DFT results

monoclinic HfO2, Hf vacancy, net spin moment: 0 μB for charge -2, 1 μB for charge -3, metastable defect configuration for charge -3 by DD-r2SCAN (remark: one charge is never the lowest (negative U)) => mass-weighted atomic displacement between the relaxed -2 and -3 charge states 7.55 amu^½ Å, maximum displacement of any atom between the q = -2 and q = -3 geometries 1.13 Å